Simulation summary

We ran r²SCAN+rVV10 on an F atom (bonded to C; one of 5 alike) of intact adsorbed hexafluoroacetylacetone (enol) on pristine anatase TiO₂(101) (θ = 0.86 nm⁻²) (remark: at best metastable, as a reacted form is lower) and found that its bond length F-C is 1.33 Å and its height above the adsorbate-free surface's top heavy atom is 3.3 Å.
We ran r²SCAN on Si-site Ti next to F in an interstitial position in 4H-carborundum (4H, q = +1, approximately C_3v) and found that its bond length F-C (at the defect) is 1.435 Å and its net spin moment is 0 μB.